According to HSE06, S on O's site next to S on O's site in β-Ga2O3 in C2/m (charge +1, spin 1/2, on the O site with 3 Ga at a mean 1.91 Å and the O site with 3 Ga at a mean 1.91 Å, about Ci symmetry, nucleus: Ga with 4 O at 1.83 to 1.86 Å, 4.77 Å from the atom with the most spin, mean of 2 alike) (remark: this charge is never the stable one; the sign means little, as η is near 1) has a quadrupole coupling eQVzz/h of ⁶⁹Ga of -14.5 MHz and a field-gradient asymmetry η of 0.98. According to HSE06, Mn on Ga's site next to a vacancy of N in wurtzite GaN in P63mc (charge +1, spin 2, about Cs symmetry, nucleus: Ga with 4 N at 1.93 to 1.95 Å, 3.23 Å from the atom with the most spin, mean of 2 alike) has a quadrupole coupling eQVzz/h of ⁶⁹Ga of -4.04 MHz, a field-gradient asymmetry η of 0.52, a net spin on the atom (in its Voronoi cell) of 0.013 electrons, a net s spin on the atom (in its PAW sphere) of 0.004 electrons, a net p spin on the atom (in its PAW sphere) of 0.007 electrons and a net d spin on the atom (in its PAW sphere) of 0.003 electrons.